We ran r²SCAN on vanadium aluminum carbide MAX phase and found that its net magnetization is 0.00 μB/atom.
We ran r2SCAN+rVV10 with HSE06 band edges on a film of cubic SrCl2 (111) on L-Mg2NF (100) and found that its valence band offset Ev(SrCl2) − Ev(Mg2NF) is -2.68 eV and its conduction band offset Ec(SrCl2) − Ec(Mg2NF) is 0.292 eV.
We ran HSE06 + SOC on the GaAs/GaAsSb (Sb content 37.5%) heterojunction, (001) orientation, at the in-plane lattice constant of GaAs and found that its conduction band offset Ec(GaAs0.625Sb0.375) − Ec(GaAs) is 0.103 eV, its valence band offset Ev(GaAs) − Ev(GaAs0.625Sb0.375) is -0.549 eV, its theoretical band gap Eg of GaAs is 1.30 eV and its theoretical band gap Eg of GaAs0.625Sb0.375 is 0.859 eV.
We ran r²SCAN on Mg4TiN4 (space group Cmcm) and found that its theoretical minimum direct band gap is 2.54 eV.
We ran r2SCAN+rVV10 on cubic HfO2 (111) deposited on hexagonal MoTe2 (0001) and found that its interface separation energy is 0.488 J m⁻², its shortest distance across the interface is 3.42 angstrom and its interface dipole potential is 0.494 eV.
We ran r2SCAN+rVV10 on orthorhombic PdSi (101) deposited on monoclinic Ni3Sn4 (100) and found that its shortest distance across the interface is 2.19 angstrom.
When tetragonal CuGaSe2 (110) deposited on cubic SiC2N4 (100), lattice match 2 is calculated with r2SCAN+rVV10, the interface separation energy is 1.10 J m⁻², the shortest distance across the interface is 1.85 angstrom and the interface dipole potential is -1.83 eV.
When B3 BeTe (100) deposited on tetragonal K2HgO2 (001), lattice match 2 is calculated with r2SCAN+rVV10, the interface separation energy is 1.16 J m⁻², the shortest distance across the interface is 1.52 angstrom and the interface dipole potential is 4.96 eV.
We ran r2SCAN+rVV10 on rock-salt NbN (100) deposited on monoclinic Cu2GeSe3 (010) (remark: this method failed a lab check: work of separation) and found that its interface separation energy is 1.31 J m⁻².
We ran r2SCAN+rVV10 on face-centered cubic Pd (100) deposited on trigonal La2O2S (01-11) and found that its shortest distance across the interface is 2.11 angstrom and its interface dipole potential is 1.94 eV.
We ran r2SCAN+rVV10 on hexagonal NbN (10-11) deposited on orthorhombic Ni2Si (101) and found that its interface separation energy is 3.96 J m⁻², its shortest distance across the interface is 2.10 angstrom and its ΔΦ (NbN relative to Ni2Si) is -0.784 eV.
When a film of triclinic HfZrO4 (101) [baddeleyite (-101)] on tetragonal RuIn3 (101), lattice match 4 is calculated with r2SCAN+rVV10 with HSE06 band edges, the valence band offset Ev(HfZrO4) − Ev(RuIn3) is -3.47 eV and the conduction band offset Ec(HfZrO4) − Ec(RuIn3) is 1.34 eV.